First-principles data

monoclinic K2NaGaI4 (P2/m, monoclinic) / PBEsol (remark: doubtful) / electron effective mass m* 0.48 m_0
tetragonal CsSn2F5 (I4/mmm, tetragonal) / r2SCAN+rVV10+SOC / electron effective mass m* 0.44 m_0
monoclinic SrCaLaTaO6 (Cm, monoclinic) / r²SCAN / electron effective mass m* 0.89 m_0
tetragonal Ca2OTe (P4/nmm, tetragonal) / r²SCAN / electron effective mass m* 0.36 m_0